Computed values

Ta60N15O25 with an amorphous structure (melt-quench model) was studied in PBEsol (remark: a learned potential made the glass), where its shortest distance from N to the nearest N equals 2.64 Å, its shortest distance from N to the nearest O equals 2.50 Å, its shortest distance from N to the nearest Ta equals 1.92 Å, its shortest distance from O to the nearest O equals 2.37 Å, its shortest distance from O to the nearest Ta equals 1.86 Å and its shortest distance from Ta to the nearest Ta equals 2.51 Å.
Within PBEsol, amorphous Ti45C30N25 (melt-quenched) (remark: some light atoms bonded to each other; a learned potential made the glass) is found to have a shortest distance from N to the nearest N of 2.37 Å, a shortest distance from N to the nearest C of 1.32 Å, a shortest distance from N to the nearest Ti of 1.85 Å, a shortest distance from C to the nearest C of 1.34 Å, a shortest distance from C to the nearest Ti of 1.96 Å and a shortest distance from Ti to the nearest Ti of 2.57 Å.
Within PBEsol, Ta72Ti18N10 with an amorphous structure (melt-quench model) (remark: a learned potential made the glass) is found to have a shortest distance from N to the nearest N of 2.58 Å, a shortest distance from N to the nearest Ti of 1.94 Å, a shortest distance from N to the nearest Ta of 2.02 Å, a shortest distance from Ti to the nearest Ti of 2.53 Å, a shortest distance from Ti to the nearest Ta of 2.50 Å and a shortest distance from Ta to the nearest Ta of 2.46 Å.
Within PBEsol, Ti54Al36N10 with an amorphous structure (melt-quench model) (remark: a learned potential made the glass) is found to have a shortest distance from N to the nearest N of 2.59 Å, a shortest distance from N to the nearest Al of 1.90 Å, a shortest distance from N to the nearest Ti of 1.96 Å, a shortest distance from Al to the nearest Al of 2.45 Å, a shortest distance from Al to the nearest Ti of 2.47 Å and a shortest distance from Ti to the nearest Ti of 2.44 Å.
amorphous Mo45Si30N25 (melt-quenched) was studied in PBEsol (remark: a learned potential made the glass), where its shortest distance from N to the nearest N equals 2.44 Å, its shortest distance from N to the nearest Si equals 1.68 Å, its shortest distance from N to the nearest Mo equals 1.93 Å, its shortest distance from Si to the nearest Si equals 2.32 Å, its shortest distance from Si to the nearest Mo equals 2.36 Å and its shortest distance from Mo to the nearest Mo equals 2.41 Å.